* reactant complex (RC) for gas-phase formation of MoO(OSi(NH2)3)(NH2)Br2 from MoO2Br2 and Si(NH2)4, singlet; second reactant: a molecular model of an amino group; surface modeled: silicon nitride: ωB97M-V//ωB97X-D3(BJ) (remark: not checked against measurements) H_rel (298 K, separated reactants as zero) -110.1 kJ/mol
* post-reactive complex for SiBr4 + AlH3 → SiHBr3 + AlH2Br (ligand exchange, gas phase), singlet state: PW6B95-D3(BJ)//ωB97X-D3(BJ) (remark: not checked against measurements) H_rel (298 K, separated reactants as zero) -115.9 kJ/mol
* reactant-side complex (gas-phase protolysis, In(CH3)3 + N2H4 → In(NH2NH)(CH3)2 + CH4), singlet state: PW6B95-D3(BJ)//ωB97X-D3(BJ) (remark: not checked against measurements) H_rel (298 K, separated reactants as zero) -59.6 kJ/mol
* product complex of the gas-phase ligand exchange TiF4 + Al(N(CH3)2)3 → Ti(N(CH3)2)F3 + Al(N(CH3)2)2F, singlet state: ωB97M-V//ωB97X-D3(BJ) (remark: not checked against measurements) H_rel (298 K, separated reactants as zero) -208.3 kJ/mol
* the reactant complex of the gas-phase reaction SiCl3(CH2CH2CH3) + Si(OH)(OSiH3)3 → Si(OSiH3)3(OSiCl2(CH2CH2CH3)) + HCl, singlet; second reactant: a molecular model of a lone silanol; surface modeled: silica: PW6B95-D3(BJ)//ωB97X-D3(BJ) (remark: not checked against measurements) H_rel (298 K, separated reactants as zero) -30.3 kJ/mol
* post-reactive complex for NbCl5 + Al(C2H5)3 → Nb(C2H5)Cl4 + Al(C2H5)2Cl (ligand exchange, gas phase), singlet state: ωB97M-V//ωB97X-D3(BJ) (remark: not checked against measurements) H_rel (298 K, separated reactants as zero) -146.7 kJ/mol
* reactant complex for gas-phase oxidative addition of CH3OH to RhCl(CO) to give RhH(CH3O)Cl(CO), triplet multiplicity: r²SCAN-D4//ωB97X-D3(BJ) (remark: not checked against measurements) H_rel (298 K, separated reactants as zero) -73.0 kJ/mol
* reactant complex of the gas-phase reaction Al(CH3CH(CH3)O)(CH3)2 + HOSiH2OSiH2OH → Al(OSiH2OSiH2OH)(CH3CH(CH3)O)(CH3) + CH4, singlet; path: direct proton transfer from the second OH; second reactant: a molecular model of a pair of neighbouring silanols; surface modeled: silica: PW6B95-D3(BJ)//ωB97X-D3(BJ) (remark: not checked against measurements) H_rel (298 K, separated reactants as zero) -124.2 kJ/mol
* product complex of the gas-phase silylation Ir(MeCp)(cod) + SiH4 → Ir(SiH3)(cod) + MeCpH, singlet; MeCpH: 1-methylcyclopentadiene, cod: 1,5-cyclooctadiene: r²SCAN-D4//ωB97X-D3(BJ) (remark: not checked against measurements) H_rel (298 K, separated reactants as zero) -12.3 kJ/mol
* the product complex of the gas-phase protolysis RhCl(PF3)2 + HI → RhI(PF3)2 + HCl, singlet: PW6B95-D3(BJ)//ωB97X-D3(BJ) (remark: not checked against measurements) H_rel (298 K, separated reactants as zero) -103.7 kJ/mol
* the reactant complex of the gas-phase reaction MoCl5 + cyclo[OSiH2OSiH2OSiH2] → Mo(OSiH2OSiH2OSiH2Cl)Cl4, doublet; second reactant: a molecular model of a siloxane ring of three Si; surface modeled: silica: ωB97M-V//ωB97X-D3(BJ) (remark: not checked against measurements) H_rel (298 K, separated reactants as zero) -40.9 kJ/mol
* intermediate of the gas-phase ligand exchange Pt(CH3)2(cod) + Si2H6 → PtH(CH3)(cod) + CH3SiH2SiH3, singlet, whose only reacting bonds are the old Pt-C and the new Pt-H; cod: 1,5-cyclooctadiene: r²SCAN-D4//ωB97X-D3(BJ) (remark: not checked against measurements) H_rel (298 K, separated reactants as zero) 2.3 kJ/mol
* the reactant complex of the gas-phase abstraction Ru(PhEt)(chd) + OH → Ru(cyclo[CH2CHCHCHCHCH])(PhEt) + H2O, doublet; PhEt: ethylbenzene, chd: 1,3-cyclohexadiene: ωB97M-V//ωB97X-D3(BJ) (remark: not checked against measurements) H_rel (298 K, separated reactants as zero) -146.1 kJ/mol
* the reactant complex of the gas-phase insertion NbI5 + SiCl2 → Nb(SiCl2I)I4, singlet: PW6B95-D3(BJ)//ωB97X-D3(BJ) (remark: not checked against measurements) H_rel (298 K, separated reactants as zero) -64.8 kJ/mol
* product complex for the gas-phase abstraction reaction MoCl4 + SiH3 → MoCl3 + SiH3Cl, total spin 3/2: PBE0-D3(BJ)//ωB97X-D3(BJ) (remark: not checked against measurements) H_rel (298 K, separated reactants as zero) -128.3 kJ/mol
* reactant complex of the gas-phase reaction MoH2Cp2 + Si(OH)(OSiH3)3 → MoH(OSi(OSiH3)3)Cp2 + H2, singlet; second reactant: a molecular model of a lone silanol; surface modeled: silica: ωB97M-V//ωB97X-D3(BJ) (remark: not checked against measurements) H_rel (298 K, separated reactants as zero) -49.5 kJ/mol